First-principles data

[optB88-vdW] MgSe in P42/mnm: volume = 28.3 Å³/atom
[HSE06] monoclinic NaICl2 in C2/c: volume = 32.1 Å³/atom